Calculated properties

Formula	Space group	System	Theory	Result	measured
ZnCd2S3	P3m1, trigonal	-	DFT-PBEsol	density 4.673 g/cc; mean NN distance 2.421 Å; unit-cell edge length a 4.000 Å; cell parameter along the c axis 9.909 Å; average nearest-neighbor distance at the 4-coordinate S site 2.461 Å	-
SnTiMg2O6	R3, rhombohedral	-	DFT-PBEsol	density 4.794 g/cc; mean NN distance 1.974 Å; unit-cell edge length a 5.171 Å; cell parameter along the c axis 13.96 Å; average nearest-neighbor distance at the 6-coordinate Mg site 2.111 Å	-
vacancy-ordered double perovskite SnCs2Cl6	-	biaxial ε∥ = +2%, (001) plane	DFT-PBE	density 3.141 g/cc; mean NN distance 2.773 Å; shortest Cs–neighbor distance in the first coordination shell 3.807 Å; maximum distance from Cs to its first-shell neighbors 3.875 Å; lattice strain perpendicular to the (001) planes -1.874 %	-
CoFeMn2	P4/mmm, tetragonal	-	DFT-PBE	density 8.157 g/cc; mean NN distance 2.453 Å; unit-cell edge length a 2.837 Å; cell parameter along the c axis 11.37 Å; average nearest-neighbor distance at the 8-coordinate Co site 2.467 Å	-
Ti2PbCaO6	P4mm, tetragonal	-	DFT-PBE	density 5.453 g/cc; mean NN distance 1.976 Å; unit-cell edge length a 3.799 Å; cell parameter along the c axis 9.262 Å; minimum nearest-neighbour distance for Pb 2.517 Å	-
In3P2As	P3m1	-	DFT-PBEsol	density 5.062 g/cc; mean NN distance 2.560 Å; unit-cell edge length a 4.206 Å; cell parameter along the c axis 10.31 Å; average nearest-neighbor distance at the 4-coordinate In site 2.576 Å	-
α-SnO	P4/nmm, tetragonal	-	r2SCAN+D3(BJ)	density 6.492 g/cc; mean NN distance 2.221 Å; unit-cell edge length a 3.801 Å; cell parameter along the c axis 4.770 Å; average nearest-neighbor distance at the 4-coordinate Sn site 2.221 Å	density 6.3 g/cm³, a = 3.81 Å (tP4)
Hf2SSeTe2	P3m1, trigonal	-	rev-vdW-DF2	density 7.508 g/cc; mean NN distance 2.699 Å; unit-cell edge length a 3.795 Å; cell parameter along the c axis 12.83 Å; average nearest-neighbor distance at the 6-coordinate Hf site 2.747 Å	-
InBNAs	P-6m2	-	PBE+D3(BJ)	density 4.877 g/cc; mean NN distance 2.013 Å; unit-cell edge length a 3.487 Å; cell parameter along the c axis 6.936 Å; average nearest-neighbor distance at the 3-coordinate In site 2.013 Å	-
VNbLa2O8	I-4, tetragonal	-	DFT-PBEsol	density 5.603 g/cc; mean NN distance 1.902 Å; unit-cell edge length a 5.284 Å; cell parameter along the c axis 11.67 Å; average nearest-neighbor distance at the 8-coordinate La site 2.495 Å	-
SnSb	P-6m2, hexagonal	-	DFT-PBEsol	density 7.568 g/cc; mean NN distance 3.256 Å; unit-cell edge length a 3.256 Å; cell parameter along the c axis 5.746 Å; average nearest-neighbor distance at the 12-coordinate Sn site 3.345 Å	SnSb (B1, Fm-3m): density 6.94 g/cm³
TiZrGeSi3	C2, monoclinic	-	DFT-PBE	density 5.136 g/cc; mean NN distance 2.632 Å; unit-cell edge length a 5.018 Å; cell length b 8.597 Å; cell parameter along the c axis 5.095 Å; conventional unit-cell parameter β 119.5 degrees	-